Task: estimate the r²SCAN on HSE06 geometries result for B on Ga's site next to B on Ga's site in wurtzite GaN (space group P63mc) (charge +1, spin 1/2, about C1 symmetry, nucleus: N with 1 B at 1.60 Å and 2 Ga at 2.00 to 2.01 Å, with the most spin) (remark: in a test radical the isotropic part was over 25% off the all-electron value).
Answer: isotropic part of the nitrogen-14 hyperfine tensor 58.5 MHz and b(¹⁴N) in A∥ = a + 2b 37.9 MHz

Task: estimate the r²SCAN+rVV10 result for a surface O atom (bonded to Si, and to Zr of the adsorbate; 0.4 Å below the adsorbate-free surface's top heavy atom) beside the adsorbed product of the step Zr-O-H* + Hf(NMe2)4 → Zr-O-Hf(NMe2)3* + HNMe2 (earlier: ZrCl4 binds at O-H and loses Cl as HCl, then H2O replaces the grafted group's Cl with OH, releasing HCl (three times)) on α-cristobalite SiO2(101) with 4.9 single silanols per nm² (coverage 0.61 per nm²) (remark: the product may have lower forms).
Answer: bond distance R(O–Si) 1.61 Å and distance from surface O to the bonded Zr atom of the adsorbate 1.97 Å

Task: estimate the rev-vdW-DF2 result for the dissociation of adsorbed Al(CH3)F2 into adsorbed Al(CH3)F and F on Mo(110).
Answer: length of the breaking Al-F bond in the transition state 3.14 Å, transition-state imaginary-mode wavenumber with immobile slab atoms, sign dropped 19 cm-1, net QTAIM charge on the adsorbate in the transition state -0.60 e and ZPE difference between transition state and initial state -0.03 eV

Task: estimate the r²SCAN on HSE06 geometries result for substitutional Ge next to a Co interstitial in diamond cubic Si (space group Fd-3m) (charge +1, spin 1, about C2v symmetry, nucleus: Si with 3 Si at 2.35 to 2.39 Å, 1 Ge at 2.43 Å and 1 Co at 2.44 Å, 2.44 Å from the atom with the most spin, mean of 2 alike) (remark: the isotropic part lacks core polarization).
Answer: isotropic ²⁹Si hyperfine parameter A_iso -11.4 MHz and axial component b of the ²⁹Si hyperfine tensor (A∥ = a + 2b) 1.66 MHz

Task: estimate the r²SCAN-D4/SMD//B3LYP-D4 with no outer waters result for the aqueous equilibrium [Zn(H2O)6]²⁺ + C6H4NO2⁻ ⇌ [Zn(C6H4NO2)(H2O)4]⁺ + 2 H2O (ligand, in any protonation state: picolinate) (remark: the same calculation in ωB97M-V/SMD missed its lab check; the method's mean absolute error on like measurements is 8.8 log units).
Answer: log₁₀ K_bind (25 °C) 11.8

Q: What does DFT-r2SCAN give for an O atom (bonded to 2 In, 1 Ga and 1 Zn; 2.57 Å from the defect) at an O vacancy (charge +2; the missing O was bonded to 2 In and 2 Zn; nearest metals In at 2.2 Å, Zn at 2.3 Å, Zn at 2.4 Å, In at 2.5 Å and In at 3.4 Å) in amorphous In-Ga-Zn oxide (In:Ga:Zn = 4:2:3) (remark: such values missed their lab check; a learned potential made the glass)?
A: The C_Q (e²qQ/h) of ¹⁷O is 3.58 MHz and the EFG tensor asymmetry is 0.63.

Task: estimate the r²SCAN+rVV10 result for the reaction Al-O + H2 → Al-H + H-O of one molecule with one Al-O bond in non-crystalline Al2O3 (single typical site: bond length 1.78 Å, Al under attack with 5 O neighbors, departing O with 3 Al neighbors and angles to the bond of 129° and 136°) (remark: a learned potential made the glass; other bonds change too; the attacked bond doesn't fully break).
Answer: ZPE correction to the reaction energy (from the gas-phase molecule and pristine glass) 0.26 eV

Q: What does DFT-r2SCAN give for Sc/Nb co-substituted Pca2₁ ZrO2 (Sc on 3.12% of cation sites, Nb on 3.12% of cation sites) (zero external stress, one Zr30ScNbO64 SQS supercell, one domain, index 1 for the long axis and 3 for the polar axis, pointing along P relative to fluorite) (remark: not checked against measurements)?
A: The e33 is -1.51 C/m², the e31 is -2.14 C/m², the e32 is -1.97 C/m², the e15 is -0.34 C/m² and the e24 is 0.75 C/m².